First-principles data

| Crystal | Case | Functional | Remark | B_H [GPa] | Shear modulus G (VRH) [GPa] |
|---|---|---|---|---|---|
| Sn-doped monoclinic Hf0.5Zr0.5O2 (P21/c) with 6.25% of cation sites doped and uncompensated O vacancies on 1.56% of O sites | stress-free, one quasi-random Hf15Zr15Sn2O63 cell | r2SCAN+rVV10 | not checked against measurements | 164 | 92 |